Compound	System	Functional	Remark	Core-level Si 2p3/2 binding-energy shift (relative to Si bonded to 2 H and 2 Cl in gaseous SiH2Cl2) [eV]
clean (11$\bar{2}$0) surface of the 4H polytype of SiC	Si atom (in ClH2Si; bonded to 2 H and Cl, and to C of the surface) of reacted SiH2Cl2 (split into ClH2Si (on C and Si) and Cl (on Si)), coverage 0.93 × 10¹⁴ cm⁻²	PBEsol ΔSCF on r2SCAN+rVV10 geometries	not checked against measurements; other products may be lower	-1.66